DFT-r2SCAN predicts that a Zn atom (with a share of the trapped electrons; neighbours O at 1.99, 2.00 and 2.02 Å; nearest metal Zn at 2.48 Å; 1.78 Å from the defect) at an O vacancy (charge 0; the missing O was bonded to 4 Zn; nearest metals Zn at 1.6 Å, Zn at 1.7 Å, Zn at 1.8 Å, Zn at 2.4 Å and Zn at 3.4 Å) in amorphous In-Zn-O with In:Zn = 1:2 (remark: a learned potential made the glass) has a gain of s electrons in the atom's sphere (relative to the same atom without the defect) of 0.05.

DFT-r2SCAN predicts that an In atom (with a share of the trapped electrons; neighbours O at 2.16, 2.18, 2.18 and 2.21 Å; nearest metal In at 2.83 Å; 2.98 Å from the defect) at interstitial H (charge -1; as a hydroxyl; nearest metals In at 2.8 Å, In at 2.9 Å, Ga at 2.9 Å, In at 3.0 Å and In at 3.1 Å) in amorphous In-Ga oxide (In:Ga = 2:1) (remark: a learned potential made the glass; metals trap two of the electrons, and in HSE06 such forms are almost never as stable as charge +1; includes a lasting rearrangement of the glass) has a gain of s electrons in the atom's sphere (relative to the same atom without the defect) of 0.06.

DFT-r2SCAN gives a Zn atom (with a share of the trapped electrons; neighbours O at 1.90, 2.02 and 2.09 Å; nearest metal Ga at 2.46 Å; 1.81 Å from the defect) at an O vacancy with one H 2.1 Å away (charge -1; as H on metal; the missing O was bonded to 1 Ga and 3 Zn; the metals nearest to the vacant site are Ga at 1.5 Å, Zn at 1.7 Å, Zn at 1.8 Å, Zn at 2.0 Å and Zn at 3.3 Å) in a-In–Ga–Zn–O with cation ratio In:Ga:Zn = 1:1:2 (remark: a learned potential made the glass; it may ionize in a larger cell; metals trap two of the electrons, and in HSE06 such forms are almost never as stable as charge +1) a gain of s electrons in the atom's sphere (relative to the same atom without the defect) of 0.05.

DFT-r2SCAN predicts that a Ga atom (with a share of the trapped electrons; neighbours O at 1.85, 1.92 and 1.92 Å; nearest metal In at 2.57 Å; 5.11 Å from the defect) at an O vacancy holding one H (charge -1; as H on metal; the missing O was bonded to 1 In and 3 Ga; nearest metals Ga at 1.4 Å, Ga at 2.0 Å, Ga at 2.3 Å, In at 3.1 Å and Ga at 3.3 Å) in amorphous In-Ga-O with In:Ga = 1:2 (remark: a learned potential made the glass; metals trap two of the electrons, and in HSE06 such forms are almost never as stable as charge +1) has a gain of s electrons in the atom's sphere (relative to the same atom without the defect) of 0.12.

DFT-r2SCAN predicts that an In atom (with a share of the trapped electrons; neighbours O at 2.28, 2.30, 2.31 and 2.40 Å; nearest metal Ga at 2.81 Å; 3.18 Å from the defect) at interstitial H (charge -1; as a hydroxyl; nearest metals Zn at 2.7 Å, Ga at 2.7 Å, Ga at 2.9 Å, In at 2.9 Å and Ga at 3.2 Å) in a-In–Ga–Zn–O with cation ratio In:Ga:Zn = 1:3:2 (remark: a learned potential made the glass; metals trap two of the electrons, and in HSE06 such forms are almost never as stable as charge +1) has a gain of s electrons in the atom's sphere (relative to the same atom without the defect) of 0.27.

DFT-r2SCAN gives a Ga atom (with a share of the trapped electrons; neighbours O at 1.88 and 1.99 Å; H at 1.58 Å; nearest metal Ga at 2.40 Å; 1.0 Å from the defect) at an O vacancy with one H 2.3 Å away (charge -1; as H on metal; the missing O was bonded to 3 Ga; the metals nearest to the vacant site are Ga at 1.0 Å, Ga at 1.7 Å, Ga at 3.0 Å, Ga at 3.5 Å and Ga at 3.6 Å) in Ga2O3 in the amorphous state (remark: a learned potential made the glass; metals trap two of the electrons; includes a lasting rearrangement of the glass) a gain of s electrons in the atom's sphere (relative to the same atom without the defect) of 0.17.

DFT-r2SCAN predicts that an In atom (with a share of the trapped electrons; neighbours O at 2.17, 2.20, 2.34, 2.41 and 2.56 Å; nearest metal In at 3.03 Å; 1.94 Å from the defect) at an O vacancy (charge 0; the missing O was bonded to 2 In, 1 Ga and 1 Zn; nearest metals In at 1.7 Å, In at 1.9 Å, Zn at 2.6 Å, Ga at 3.2 Å and Ga at 3.3 Å) in amorphous In-Ga-Zn oxide (In:Ga:Zn = 5:1:3) (remark: a learned potential made the glass) has a gain of s electrons in the atom's sphere (relative to the same atom without the defect) of 0.11.

DFT-r2SCAN gives a Zn atom (with a share of the trapped electrons; neighbours O at 1.95, 2.05 and 2.06 Å; nearest metal Ga at 2.46 Å; 4.11 Å from the defect) at interstitial H (charge -1; as a hydroxyl; nearest metals Ga at 2.4 Å, Ga at 2.5 Å, Zn at 2.8 Å, Ga at 2.9 Å and Ga at 3.0 Å) in amorphous Ga-Zn-O with Ga:Zn = 5:1 (remark: a learned potential made the glass; metals trap two of the electrons; includes a lasting rearrangement of the glass) a gain of s electrons in the atom's sphere (relative to the same atom without the defect) of 0.07.

DFT-r2SCAN gives an In atom (with a share of the trapped electrons; neighbours O at 2.10, 2.16, 2.16 and 2.58 Å; nearest metal In at 2.75 Å; 3.05 Å from the defect) at interstitial H (charge -1; as a hydroxyl; nearest metals In at 2.6 Å, In at 2.7 Å, In at 2.7 Å, In at 2.9 Å and In at 2.9 Å) in amorphous In2O3 (remark: a learned potential made the glass; metals trap two of the electrons, and in HSE06 such forms are almost never as stable as charge +1; includes a lasting rearrangement of the glass) a gain of s electrons in the atom's sphere (relative to the same atom without the defect) of 0.09.

DFT-r2SCAN predicts that an In atom (with a share of the trapped electrons; neighbours O at 2.13, 2.18 and 2.23 Å; H at 2.41 Å; nearest metal Zn at 2.83 Å; 1.41 Å from the defect) at an O vacancy with one H 2.8 Å away (charge -1; as H on metal; the missing O was bonded to 3 In; the metals nearest to the vacant site are In at 1.4 Å, Zn at 2.0 Å, Zn at 2.4 Å, In at 2.5 Å and Zn at 3.2 Å) in amorphous In-Zn-O with In:Zn = 2:1 (remark: a learned potential made the glass; the structure isn't a minimum in HSE06; it may ionize in a larger cell; metals trap two of the electrons, and in HSE06 such forms are almost never as stable as charge +1) has a gain of s electrons in the atom's sphere (relative to the same atom without the defect) of 0.20.